Formula, Space group, System, Functional, Remark, Result
tetragonal C1 O2, P42/mnm, at 8 GPa, DSH, doubtful: the result may have an error that comes from the set-up or the analysis, optical transition energy (median) 15.48 eV
Na2CO3, P63/mmc, -1.5% biaxial strain in the (0001) plane, GGA-PBEsol, -, E_strain 2.263 meV per atom; direction-averaged in-plane stress σip (positive for tension) -2.023 GPa